At the r2SCAN level, a Zn atom (bonded to 4 O; 2.87 Å from the defect) at interstitial H (charge +1; as a hydroxyl; nearest metals Zn at 2.5 Å, Ga at 2.6 Å, In at 2.6 Å, Zn at 2.9 Å and In at 3.1 Å) in melt-quenched amorphous InGaZnO₄ (quench rate 270 K/ps) (remark: not checked against measurements; a learned potential made the glass; without the cell's charged background, about 0.2 eV higher per unit of positive charge; with the core hole its sign may differ) shows a Zn 1s binding energy shift in the initial-state approximation, relative to the Zn mean in the pristine film of 0.16 eV and an initial-state Zn 1s core-level binding energy shift relative to the same atom in the defect-free structure of 0.10 eV.